Simulation summary

formula & symmetry & method & remark & net spin moment [μB per atom] & experiment \\
\hline
Sr2SiO4 & I4/mmm & r2SCAN+rVV10 & - & 0.00 & - \\
ordered CsI0.25Cl0.75 & P4/mmm & r2SCAN+rVV10 & - & 0.00 & - \\
TiLaSbO6 & P312 & HSE06 & - & 0.00 & - \\
Tb3Hf2B10 & P6/mmm & PBE & 4f moments left out & 0.00 & - \\
La5TiBi3 & P63/mcm & r2SCAN+rVV10 & - & 0.00 & - \\
BeFeTiSi & F-43m & r2SCAN & - & 0.00 & - \\
PbPt2HfLu & P42/mnm & r2SCAN & - & 0.00 & - \\
thallium monochloride & Fm-3m & PBE & - & 0.00 & - \\
Sn2In3Ag4 & P63/mmc & r2SCAN & - & 0.00 & - \\
Ba2Pt3Si5 & Ibam & PBE & - & 0.00 & - \\
Hg4Au3Ag5P8 & Pmm2 & r2SCAN+rVV10 & - & 0.00 & - \\
MnCrO4 & I41md & r2SCAN & - & 0.83 & Mn0.5Cr0.5O2 (alloy, orthorhombically distorted rutile, CaCl2 type, Pnnm): saturation moment per atom 0.107 μB \\
Al5La4Si3H4 & Pmm2 & r2SCAN & - & 0.00 & - \\
RbLi2Ag2Br5 & C2 & r2SCAN & - & 0.00 & - \\
PtLi2H2 & Immm & r2SCAN & - & 0.00 & - \\
NiNaSe2 & R-3m & r2SCAN+rVV10 & - & 0.25 & - \\
BiSrSe2F & P4/nmm & r2SCAN+rVV10 & - & 0.00 & - \\
VIn2I4 & Pbam & PBE & - & 0.43 & - \\
CuBaSbSe3 & Cmcm & r2SCAN+rVV10 & - & 0.00 & - \\
ReSnCl6 & R3 & r2SCAN & - & 0.00 & - \\
AcYO2Cl2 & Imma & r2SCAN & - & 0.00 & - \\
CuLi2Sb & F-43m & PBE & - & 0.00 & - \\
ScRbTe2 & R-3m & PBE & - & 0.00 & - \\
Ru2NaP2 & I4/mmm & r2SCAN+rVV10 & - & 0.00 & - \\